Lu3GeS2 (P-3m1), constrained to the Sc3GeS2 lattice by r2SCAN => mean distance to the closest neighbouring atom 2.653 angstrom, avg. NN distance at the Lu site (6 neighbors) 2.664 angstrom
HfNb4 (R-3m), on the lattice of TiNb4 by r2SCAN => lowest optical phonon frequency at Γ (imaginary shown as negative) 109.6 cm⁻¹
CaAl2Ge2 (P-3m1), on the lattice of YAl2Ge2 by r2SCAN => lowest optical phonon frequency at Γ (imaginary shown as negative) 92.69 cm⁻¹
Mg3Cd3S5Se (P3m1) by TASK => electron band mass 0.33 m_0
Mo4S5Se3 (Cm) by HSE06+D3(BJ) => calculated minimum direct band gap 1.782 eV
K2MgZn2Se4 (C2/m) by r2SCAN => relative permittivity εr (electronic contribution, averaged over directions) 4.747, direction-averaged n(0) 2.179
LiNbO3-type MgTiO3 (R3c), -1.5% uniaxial strain along [0001] by rigid-ion Morse (force field) => strain energy per atom 1.948 meV per atom, applied uniaxial stress (σ > 0 for tension) -4.081 GPa
Mg2SnSiP4 (I-4) by AK13 => relative permittivity εr (electronic contribution, averaged over directions) 6.636, direction-averaged n(0) 2.576